At the DFT-r2SCAN level, Ba2GaSn3 [Cm] shows a mean interband ε2 from 800 to 2500 nm of 10. At the DFT-r2SCAN level, Zr6CrTe2 [P-62m] shows an electrons per atom (filled shells, Zr 4d) of 3.2, a band centre from the Fermi level (filled shells, Zr 4d) of -1.77 eV, an electrons per atom (filled shells, Cr 3d) of 5.0, a band centre from the Fermi level (filled shells, Cr 3d) of -2.00 eV, an electrons per atom (filled shells, Te 5s) of 1.6 and a band centre from the Fermi level (filled shells, Te 5s) of -13.16 eV. At the DFT-r2SCAN level, Tl2FePu3O12 [C2/m] shows a volume of 17.2 Å³/atom. At the r²SCAN+U level, CaFeO3 [P21/c] shows a mean Bader basin volume (Ca) of 11.1 Å³, a mean Bader basin volume (Fe) of 6.7 Å³ and a mean Bader basin volume (O) of 11.9 Å³. According to DFT-r2SCAN, Zr2Rh2Ge [C2/c] has a formation energy of -0.87 eV/atom. At the DFT-r2SCAN level, La2Pd3AuAl4 [P-4m2] shows a plasma frequency of 4.34 eV, a rms Fermi velocity of 4.50 ×10⁵ m/s, a resistivity times mean free path of 12.3 ×10⁻¹⁶ Ω m², a lowest plasma frequency of 3.11 eV, a highest plasma frequency of 4.84 eV and a resistivity times mean free path along best axis of 9.70 ×10⁻¹⁶ Ω m². According to DFT-r2SCAN, Zr2Cr3Si4 [P21/c] has an electrons per atom (filled shells, Zr 4d) of 3.3, a band centre from the Fermi level (filled shells, Zr 4d) of -2.78 eV, an electrons per atom (filled shells, Cr 3d) of 5.3, a band centre from the Fermi level (filled shells, Cr 3d) of -2.06 eV, an electrons per atom (filled shells, Si 3p) of 2.9 and a band centre from the Fermi level (filled shells, Si 3p) of -3.79 eV. At the DFT-r2SCAN level, Zr2Ni2AlBi [I-42d] shows a bulk modulus of 124 GPa. At the DFT-r2SCAN level, Ba3In2TeO9 [Immm] shows a mean Bader basin volume (Ba) of 22.3 Å³, a mean Bader basin volume (In) of 11.1 Å³, a mean Bader basin volume (Te) of 8.4 Å³ and a mean Bader basin volume (O) of 13.4 Å³. At the DFT-r2SCAN level, LaIrIn [C2/m] shows an interband ε2 (3 eV) of 12 and an interband ε2 (5 eV) of 9.6. At the r²SCAN+rVV10 level, C20H14F4N4O2 [P-1] shows a nearest neighbours (H–N) of 1.02 Å, a nearest neighbours (C–H) of 1.08 Å, a nearest neighbours (C–O) of 1.23 Å, a nearest neighbours (C–N) of 1.33 Å, a nearest neighbours (C–F) of 1.34 Å and a nearest neighbours (C–C) of 1.38 Å. According to r²SCAN+rVV10, C20H14F2O3 [P-1] has an energy above hull of 263 meV/atom, a cohesive energy of 5.27 eV/atom and a density of 1.51 g/cm³. At the DFT-HSE06 level, Mg2NiAu4 [I4/mmm] shows a calculated band gap of 0.00 eV. At the DFT-r2SCAN level, Gd3CuGeS7 [P63] shows an electrons per atom (filled shells, Gd 5d) of 1.8, an electrons per atom (filled shells, Gd 4f) of 7.1, a band centre from the valence band top (filled shells, Gd 4f) of -4.79 eV, an electrons per atom (filled shells, Cu 3d) of 9.7, a band centre from the valence band top (filled shells, Cu 3d) of -1.77 eV and an electrons per atom (filled shells, Ge 4s) of 1.2. According to DFT-HSE06, Rb3KBi2O5 [Cm] has a calculated least direct gap of 4.16 eV, a calculated band gap with spin-orbit coupling of 3.92 eV and a calculated least direct gap with spin-orbit coupling of 4.05 eV. According to r²SCAN+rVV10, KAgPaSe3 [Cmcm] has a nearest neighbours (Ag–Se) of 2.60 Å, a nearest neighbours (Pa–Se) of 2.89 Å and a nearest neighbours (K–Se) of 3.29 Å.